{"compound": "TbMo6Se8", "space_group": "R-3", "method": "r2SCAN", "400–700 nm absorption cross section per volume of a sphere in water in the small-particle limit [μm²/μm³]": 6.9, "700–1350 nm absorption cross section per volume of a sphere in water in the small-particle limit [μm²/μm³]": 1.4}